First-principles data

the reaction cyclo[C(CH3)CH2CH2CHCH]* → MeCpH* + H* on Ru(0001) (MeCpH: 1-methylcyclopentadiene) was studied in r2SCAN+rVV10//rev-vdW-DF2 (remark: the same calculation in rev-vdW-DF2 missed its lab check), where its activation barrier from the adsorbed reactant equals 0.39 eV.
the reaction Mo(cyclo[CCHCHCHCH])(Cp)* → Mo(Cp)* + cyclo[CCHCHCHCH]* on Si-terminated tetragonal MoSi2(112) was studied in r2SCAN+rVV10//rev-vdW-DF2 (remark: the same calculation in rev-vdW-DF2 missed its lab check), where its activation barrier from the adsorbed reactant equals 0.55 eV.
the reaction AlH3(N(CH3)3)* → AlH3* + N(CH3)3* on Al/Ni-terminated NiAl(110) precovered with 4.3 CO per nm² (lateral cell area: 0.94 nm²) was studied in optB88-vdW//rev-vdW-DF2 (remark: the same calculation in rev-vdW-DF2 missed its lab check on clean surfaces' barriers), where its activation barrier from the adsorbed reactant equals 0.92 eV and its energy of the transition state relative to the gas-phase reactant equals -1.11 eV.
Within RPBE//rev-vdW-DF2, Mo(HCl)(NH)Cl* → Mo(NH)Cl* + HCl* on the Mo/N-terminated β-Mo₂N(001) surface (remark: only an estimate, as no saddle converged; the top lies below the separated reactants or products) is found to have an activation barrier from the adsorbed reactant of -0.09 eV.
the elementary step CCCC* → 2C2* on the Mo(321) surface was studied in RPBE//rev-vdW-DF2, where its activation barrier from the adsorbed reactant equals 0.19 eV.
the reaction SiH3N(CH3)2* → N(CH3)2* + SiH3* on Ru/Si-terminated CsCl-type RuSi(110) was studied in optB88-vdW//rev-vdW-DF2 (remark: the same calculation in rev-vdW-DF2 missed its lab check; the saddle has no imaginary mode on a rigid slab; it probably has a faster way to split), where its activation barrier from the adsorbed reactant equals 1.02 eV and its energy of the transition state relative to the gas-phase reactant equals -0.92 eV.
Within r2SCAN+rVV10//rev-vdW-DF2, the ligand dissociation step Ru(cyclo[CCHCHCHCH])(ad) → cyclo[CCHCHCHCH](ad) + Ru(ad) on the Al-terminated (100) facet of RuAl (remark: the same calculation in rev-vdW-DF2 missed its lab check; DFT didn't follow the whole path) is found to have an activation barrier from the adsorbed reactant of 1.61 eV.
Within r2SCAN+rVV10//rev-vdW-DF2, the TiSi₂(131) surface step HCN(ad) → CN(ad) + H(ad) (Strukturbericht C54, Si/Ti-terminated, cell edges a < b < c) (remark: the same calculation in rev-vdW-DF2 missed its lab check; the surface itself rearranges) is found to have an activation barrier from the adsorbed reactant of 0.75 eV.
the reaction Co(EtCp)* → Co(cyclo[C(CHCH3)CHCHCHCH])* + H* on Al/Co-terminated CoAl(110) was studied in optB88-vdW//rev-vdW-DF2 (remark: the same calculation in rev-vdW-DF2 missed its lab check; the program warned about an electronic state), where its activation barrier from the adsorbed reactant equals 0.72 eV.
Within r2SCAN+rVV10//rev-vdW-DF2, the Cl-transfer step from adsorbed BCl₂ to the W(110) surface, BCl₂* → BCl* + Cl* (remark: the same calculation in rev-vdW-DF2 missed its lab check) is found to have an activation barrier from the adsorbed reactant of 0.06 eV.
the reaction SiCl2F* → SiCl2* + F* on Co/Si-terminated CoSi(100) was studied in optB88-vdW//rev-vdW-DF2 (remark: the same calculation in rev-vdW-DF2 missed its lab check; the top lies below the separated reactants or products), where its activation barrier from the adsorbed reactant equals 0.44 eV.
Within RPBE//rev-vdW-DF2, the reaction Ti(NH2)Br* → Ti(HBr)(NH)* on N/Ti-terminated TiN(100) is found to have an activation barrier from the adsorbed reactant of 2.97 eV.